{"formula": "amorphous In-Ga-Zn oxide (In:Ga:Zn = 5:1:6)", "case": "O atom (bonded to 2 In and 1 Zn; 2.61 Å from the defect) at an O vacancy with one H 2.7 Å away (charge -1; as H on metal; the missing O was bonded to 1 In, 1 Ga and 1 Zn; the metals nearest to the vacant site are Ga at 1.6 Å, Zn at 1.7 Å, In at 2.3 Å, Zn at 3.2 Å and Zn at 3.7 Å)", "xc": "HSE06 on r2SCAN geometries", "remark": "such values missed their lab check; a learned potential made the glass; it may ionize in a larger cell; metals trap two of the electrons, and in HSE06 such forms are almost never as stable as charge +1", "oxygen-17 quadrupolar coupling C_Q [MHz]": 1.98}
{"formula": "elementary step WOCl₄(ads) + Si(ads) → WOCl₃(ads) + SiCl(ads) on Si-terminated tetragonal WSi₂(112) at a precoverage of 14.5 Si nm⁻²", "case": "1.24 nm² of surface per periodic cell", "xc": "rev-vdW-DF2", "remark": "this method puts whole depositions too far uphill; the surface itself rearranges; the layer rearranges into a lower form than its reference; the search may have missed a lower arrangement of the layer", "ΔE of reaction with adsorbates at infinite separation [eV]": -0.98}
{"formula": "short-circuited TiN(111)/wz-Al₀.₈₆B₀.₁₄N(0001)/TiN(111) heterostructure with each electrode terminated by its Ti plane", "case": "8 cation planes thick, ordered alloy with zigzag chains of the rarer cation, rock-salt TiN strained to fit the film, single domain, at the interface that the polarization points toward", "xc": "r2SCAN+rVV10", "remark": "not checked against measurements; an interface reacted; the film reconstructed here", "surface density of contacts between the film's B and the electrode's Ti [per nm²]": 1.8, "closest B(film)···Ti(electrode) contact [Å]": 2.86, "mean interfacial bond length between film B and electrode Ti [Å]": 2.86}
{"formula": "amorphous In-Ga-Zn-O (In:Ga:Zn = 1:3:6)", "case": "Ga atom (bonded to 4 O; 2.59 Å from the defect) at interstitial H (charge -1; as a hydroxyl; nearest metals Zn at 2.3 Å, Zn at 2.5 Å, Ga at 2.6 Å, Ga at 2.6 Å and Zn at 2.7 Å)", "xc": "HSE06 on r2SCAN geometries", "remark": "such values missed their lab check; a learned potential made the glass; it may ionize in a larger cell; metals trap two of the electrons, and in HSE06 such forms are almost never as stable as charge +1", "⁷¹Ga quadrupolar coupling constant C_Q [MHz]": -19.1}
{"formula": "OH-terminated amorphous InGaZnO₄ (6.9 OH nm⁻²)", "case": "band of the O-H stretch of OH bonded to Ga (one mode per cell) at the reacting site before the step O-SiH3* + H2O → O-SiH2(OH)* + H2 (earlier: SiH3(NiPr2) binds at O-H and loses NiPr2 as HNiPr2), cell covering 1.2 square nanometres", "xc": "rev-vdW-DF2", "remark": "not checked against measurements; one small patch, and a learned potential made the glass", "out-of-plane IR intensity per cell [km/mol]": 3.3}
{"formula": "Si-Si bond oxidation of SiH₃-SiH₃ (silicon cluster model) by HO₂⁻ in aqueous solution", "case": "2 additional explicit water molecules, 1 M etchant, stepwise oxidation", "xc": "r2SCAN-D4/SMD//B3LYP-D4", "remark": "this method missed its lab check", "complexation free energy at 25 °C (reactant complex minus separated reactants) [kJ mol⁻¹]": 28.2, "Gibbs free energy of the first transition state (Si-O bond formation) relative to the separated reactants at 25 °C [kJ mol⁻¹]": 29.3, "ΔG(INT) vs. separated reactants (bond intact, 25 °C) [kJ mol⁻¹]": 24.0, "TS2 free energy at 25 °C referenced to infinitely separated reactants (Si-O bond making, Si-Si and O-O bond breaking) [kJ mol⁻¹]": 19.7, "Gibbs free energy of the product complex relative to the separated reactants at 25 °C [kJ mol⁻¹]": -491.7}
{"formula": "amorphous In-Ga-Zn oxide (In:Ga:Zn = 1:1:4)", "case": "In atom (bonded to 6 O; 3.89 Å from the defect) at an O vacancy holding two H (charge 0; as two H on metals; the missing O was bonded to 2 In and 2 Zn; nearest metals In at 2.0 Å, Zn at 2.1 Å, Zn at 2.2 Å, In at 2.9 Å and Ga at 3.1 Å)", "xc": "r2SCAN meta-GGA", "remark": "such values missed their lab check, which had only other elements; a learned potential made the glass", "indium-115 quadrupolar coupling C_Q [MHz]": 169, "η_Q": 0.58}
{"formula": "sapphire (Al₂O₃)", "case": "Zn_Al-Zn_Al associate, charge 0, spin 1, about Ci symmetry, nucleus: Al with 6 O at 1.84 to 2.00 Å, 1.85 Å from the atom with the most spin, mean of 2 alike", "xc": "DD-PBE0 on HSE06 geometries", "remark": "HSE06, which gave the structure, may spread the hole too far; the isotropic part lacks core polarization", "²⁷Al isotropic hyperfine coupling constant [MHz]": -11.1, "²⁷Al anisotropic hyperfine constant b (A∥ = a + 2b) [MHz]": 0.65}
{"formula": "bare GaAs(110)", "case": "C atom (in C6H18N3Ti; bonded to 3 H and N; one of 6 alike) of the adsorbed product of the step Ti(NMe2)4 → Ti(NMe2)3* + NMe2*, coverage 0.74 per nm²", "xc": "PBEsol ΔSCF on r2SCAN+rVV10 geometries", "remark": "not checked against measurements; the product may have lower forms", "core-level C 1s binding-energy shift relative to C bonded to 3 H and N in gaseous Ti(NMe2)4, a mean over 8 such atoms [eV]": -0.08}
{"formula": "Fe on Si's site near the interface of pseudomorphic Si0.75Ge0.25 on Si(001)", "case": "in Si₀.₇₅Ge₀.₂₅, 2.1 Å from interface 1, bonded to 4 Si atoms", "xc": "HSE06 hybrid DFT", "remark": "one site in one model", "0/-1 CTL relative to the Si₀.₇₅Ge₀.₂₅ VBM [eV]": 0.20, "E_CBM(Si₀.₇₅Ge₀.₂₅) − ε(0/-1) [eV]": 0.71, "0/-1 trap level above the silicon valence band edge [eV]": 0.46, "(0/-1) charge transition level below the CBM of Si [eV]": 0.67, "-1/-2 CTL relative to the Si₀.₇₅Ge₀.₂₅ VBM [eV]": 0.87, "E_CBM(Si₀.₇₅Ge₀.₂₅) − ε(-1/-2) [eV]": 0.04}
{"formula": "beta-Ga2O3", "sg": "C2/m", "case": "C on O's site next to Zn on Ga's site, charge 0, spin 1/2, on the Ga site with 4 O at a mean 1.84 Å and the O site with 3 Ga at a mean 1.87 Å, about C1 symmetry, nucleus: O with 1 C at 1.46 Å and 2 Ga at 2.00 Å, 1.46 Å from the atom with the most spin", "xc": "r2SCAN on HSE06 geometries", "remark": "in a test radical the isotropic part was over 25% off the all-electron value", "¹⁷O isotropic hyperfine coupling constant [MHz]": -19.0, "uniaxial hyperfine constant b of the oxygen-17 nucleus (A∥ = a + 2b) [MHz]": -9.98}
{"formula": "one Sr atom on free-standing monolayer 1H-MoSe2 with a vacancy of one Mo and three of its Se neighbours (cut from the upper face)", "xc": "rev-vdW-DF2 on r2SCAN+rVV10 geometries", "remark": "the same calculation in r2SCAN+rVV10 missed its lab check", "binding strength at the deepest site, measured from the isolated atom (positive if bound) [eV]": 3.78, "transition-state energy relative to the isolated atom, for passage through the sheet [eV]": -2.21, "relative energy of the deepest site (zero: adatom on pristine sheet) [eV]": -2.78, "energy change from an adatom on the pristine sheet to the transition state for crossing the sheet [eV]": -1.21}
{"formula": "amorphous indium-gallium oxide (1:5 In:Ga)", "case": "O atom (bonded to 1 In and 2 Ga; 2.96 Å from the defect) at an O vacancy (charge 0; the missing O was bonded to 3 Ga; nearest metals Ga at 1.4 Å, Ga at 1.7 Å, Ga at 2.8 Å, Ga at 3.1 Å and Ga at 3.3 Å)", "xc": "r2SCAN meta-GGA", "remark": "not checked against measurements; a learned potential made the glass; includes a lasting rearrangement of the glass; with the core hole its sign may differ", "initial-state contribution to the O 1s binding energy shift from the average over O atoms in the defect-free film [eV]": -0.17, "defect-induced initial-state shift in the O 1s binding energy of the same atom [eV]": -0.14}
{"formula": "H₂(ads) → 2 H(ads) on Ir(211) with 9.1 preadsorbed O atoms per nm²", "case": "1.09 nm² of surface per periodic cell", "xc": "rev-vdW-DF2", "remark": "this method missed its lab check on clean surfaces' barriers; the layer has a lower arrangement that the search missed; the search may have missed a lower arrangement of the layer; the saddle is mainly another motion than the bond's breaking", "E_TS relative to the gas-phase reactant [eV]": 0.03}
{"formula": "wet-etch step in which HF and H₃O⁺ in water jointly break the Ga-O bond of the Ga₂O₃ cluster model Ga(OH)F(H₂O)-OGa(OH)₂(H₂O)", "case": "reactants plus 3 explicit H2O, preformed etchant complex conc. 1 M, incoming group attaches to the metal first", "xc": "PBE0-D3(BJ)/SMD//B3LYP-D4", "remark": "this method missed its lab check; includes the metal's uptake of water; the metal may hold too few waters; forms with a further bridge, which can be much lower, were left out", "Gibbs free energy of the product complex relative to the separated reactants at 25 °C [kJ mol⁻¹]": -48.6}
{"formula": "a-SiO₂/(-201) β-Ga₂O₃ heterostructure", "case": "O atom (bonded to 2 Si at 1.64 to 1.66 Å with an angle of 131°; 5.0 Å from the defect's centre; 1.5 Å into the amorphous SiO2 from the interface) at interstitial H (charge +1; 0.3 Å into the β-Ga2O3 from the interface) in a stack", "xc": "PBEsol ΔSCF on HSE06 geometries", "remark": "atoms' shifts narrowly missed their lab check; one small model of the interface; a lower structure may be missing", "XPS binding-energy shift of O 1s from the same atom's defect-free value [eV]": 0.26, "ΔE_B^initial(O 1s) vs. the same atom without the defect [eV]": 0.28, "contribution of final-state screening to the oxygen 1s XPS shift compared with the same atom without the defect [eV]": -0.02}